rock-salt NaF (under uniaxial strain of +2% in the [110] direction, other dimensions fixed) was studied in DFT-PBE, where its energy difference ΔE with respect to the unstrained lattice equals 1.001 meV per atom and its uniaxial normal stress (compression negative) equals 1.591 GPa.